Simulation summary

rhombohedral PtV2N (R-3m) by DFT-r2SCAN -> states at the Fermi level per eV per atom of its element (V 3d) 0.86, states at the Fermi level per eV per atom of its element (Pt 5d) 0.54, states at the Fermi level per eV per atom of its element (N 2p) 0.069